| crystal | symmetry | theory | remark | E_mix (ref. Mg3CTe and Mg3SiTe, both Pm-3m) [meV per atom] |
|---|---|---|---|---|
| Mg6SiCTe2 | No. 225 | DFT (r2SCAN) | doubtful: the cell and its end members may not have kept one structure | -28.15 |